We ran ωB97M-V//ωB97X-D3(BJ) on gaseous SiCl(C2H4) (name: chloro(ethylene)silicon) (remark: not checked against measurements) and found that its adiabatic ionization energy (AIE) including structural rearrangement of the cation is 7.08 eV.
When gaseous SiI3 (name: triiodosilyl radical) is calculated with r2SCAN-D4//ωB97X-D3(BJ), the adiabatic ionisation potential (AIP) is 7.31 eV.
When gaseous NiCl(OH2) (name: aquachloronickel) is calculated with ωB97M-V//ωB97X-D3(BJ) (remark: not checked against measurements), the adiabatic ionisation potential (AIP) is 8.03 eV.
We ran ωB97M-V//ωB97X-D3(BJ) on gaseous P(CF3)3 (name: tris(trifluoromethyl)phosphine) (remark: not checked against measurements) and found that its adiabatic ionisation potential (AIP) is 10.74 eV, its adiabatic electron affinity (AEA) is 0.65 eV and its vertical detachment energy of the anion is 2.84 eV.
When gaseous Mn(EtCp) (name: (ethylcyclopentadienyl)manganese) is calculated with B2GP-PLYP-D3(BJ)//ωB97X-D3(BJ) (remark: this method's mean absolute error is over its lab check's limit), the adiabatic ionisation potential (AIP) is 6.58 eV.
When gaseous MoCl(CO)4 (name: tetracarbonylchloromolybdenum) is calculated with B2GP-PLYP-D3(BJ)//ωB97X-D3(BJ) (remark: not checked against measurements; a ground state's spin is unsure), the adiabatic ionisation potential (AIP) is 8.00 eV.
We ran PBE0-D3(BJ)//ωB97X-D3(BJ) on gaseous WOCl4(AsH3) (name: (arsine)tetrachlorooxotungsten) (remark: not checked against measurements; DFT may falsely share the charge between the ion's pieces) and found that its IE_ad (cation made up of loosely associated fragments) is 9.11 eV.
We ran r2SCAN-D4//ωB97X-D3(BJ) on gaseous AlH(iBu) (name: hydrido(isobutyl)aluminium) and found that its adiabatic ionisation potential (AIP) is 6.22 eV.
When gaseous SiF2(StBu) (name: (tert-butanethiolato)difluorosilicon) is calculated with ωB97M-V//ωB97X-D3(BJ) (remark: not checked against measurements), the adiabatic ionisation potential (AIP) is 7.05 eV.
We ran CCSD(T)//ωB97X-D3(BJ) on gaseous ZrClI (name: chloroiodozirconium) (remark: not checked against measurements) and found that its adiabatic ionisation potential (AIP) is 7.12 eV.
We ran r2SCAN-D4//ωB97X-D3(BJ) on gaseous WBr3 (name: tungsten tribromide) (remark: not checked against measurements; a ground state's spin is unsure) and found that its adiabatic ionisation potential (AIP) is 7.79 eV.
When gaseous (CH3)2NCHCH3 is calculated with ωB97M-V//ωB97X-D3(BJ) (remark: not checked against measurements), the adiabatic ionisation potential (AIP) is 5.09 eV.